Within r²SCAN, GdBiF6 (No. 38) is found to have a quadrupole coupling size (Bi) of 12.7 MHz and a highest NQR line (Bi) of 2.07 MHz.